Calculated properties

Crystal; Space group; Method; Near-Fermi-level density of states (DOS, window half-width ≈ 0.4 eV) [states/eV per atom]
AlAuHf2; I4/mmm; HSE06 hybrid DFT; 0.647